Calculated properties

compound  case  functional  remark  Hirshfeld spin moment of Y [Bohr magnetons]  total magnetic moment [Bohr magnetons]
one Y atom on free-standing pristine monolayer 1T-SnS2  at its deepest site  r2SCAN+rVV10  the spin state depends on the k-mesh  0.03  1
single Y atom on freestanding pristine graphene  as adsorbed  r2SCAN+rVV10  the spin state depends on the k-mesh  1.48  2.98